Calculated properties

Calculations on monoclinic Ba2Ge2Si (C2/m) with r2SCAN yield a states at the Fermi level of 0.33 per eV per atom.
With r2SCAN, we obtain for orthorhombic CaBa2 (Pnma) a states at the Fermi level of 0.98 per eV per atom.
With r2SCAN, we obtain for AgZn4Ga3 (C2/m) a states at the Fermi level of 0.26 per eV per atom.
Calculations on tetragonal Rh3Ge (I4/mcm) with r2SCAN yield a states at the Fermi level of 0.82 per eV per atom.
Calculations on orthorhombic In4IrRuSr2 (Amm2) with r2SCAN yield a states at the Fermi level of 0.56 per eV per atom.
With r2SCAN, we obtain for YIn2Sn2 (Cmcm) a states at the Fermi level of 0.48 per eV per atom.
Calculations on tetragonal Al12Fe4Mg5Y5Si6 (P4/mmm) with r2SCAN yield a states at the Fermi level of 0.33 per eV per atom.
With r2SCAN, we obtain for MoFeAs (Pnma) a states at the Fermi level of 0.51 per eV per atom.
With r2SCAN, we obtain for tetragonal YCaB12 (P4/mmm) a states at the Fermi level of 0.070 per eV per atom.
Calculations on orthorhombic Al5Cu2Mg (Immm) with r2SCAN yield a states at the Fermi level of 0.25 per eV per atom.
Calculations on cubic SnNi4Mg (F-43m) with r2SCAN yield a states at the Fermi level of 1.00 per eV per atom.
With r2SCAN, we obtain for hexagonal NbTiB4 (P6/mmm) a states at the Fermi level of 0.23 per eV per atom.
Calculations on Pd3Cu2Au3 (Pmmm) with r2SCAN yield a states at the Fermi level of 0.36 per eV per atom.
With r2SCAN, we obtain for orthorhombic Al2Pt2Mg (Pmmn) a states at the Fermi level of 0.41 per eV per atom.
Calculations on tetragonal Mo2Si (I4/mcm) with r2SCAN yield a states at the Fermi level of 0.72 per eV per atom.
With r2SCAN, we obtain for tetragonal Ir2V2La (I4/mmm) a states at the Fermi level of 0.60 per eV per atom.